Calculated properties

At the PBEsol level, Sn3Hg3S2Te4 (Pm) shows a mean distance between the Hg site and its first-shell neighbors of 2.984 Å.

At the PBEsol level, Pb3Hg3SeTe5 (Cm) shows a mean distance between the Hg site and its first-shell neighbors of 3.010 Å.